First-principles data

| crystal | space group | functional | result |
|---|---|---|---|
| ordered Si1.5Ge0.5C | I-4m2, tetragonal | GGA-PBEsol | lattice constant a 3.266 Å; lattice constant c 14.85 Å; density 3.795 g/cm³; mean distance to the nearest neighbour 1.992 Å; shortest distance between two atoms 1.922 Å |
| ordered AlP0.875Sb0.125 | Cm, monoclinic | PBE+D3(BJ) | energy of formation -0.49 eV/atom |